First-principles data

Within HSE06, Zr2TaFe (P4mm) is found to have a DOS near EF (about ±0.2 eV) of 0.619 states/eV per atom, a spin polarisation near the Fermi level of -19.42 % and a largest on-site spin moment of 2.346 μB. Within HSE06, Cu2HgSnSeS3 (Cm) is found to have a CBM effective mass of 0.10 m0. A neutral zirconium vacancy defect (Vac_Zr) (site 3 of 3) in Zr₃Ta₃Al₂C₄ (P3m1, No. 156) (36-atom supercell, elemental reference states) was studied in PET-OMat-S (machine-learned potential), where its ΔEf equals 5.81 eV. Within PBEsol, the neutral lithium interstitial (Liᵢ) in Ba₃InSe₄Cl (I4/mcm, No. 140) (simulation box of 36 atoms) is found to have a total spin magnetic moment of the cell of 1 μB and a largest on-site spin moment of 0.154 μB.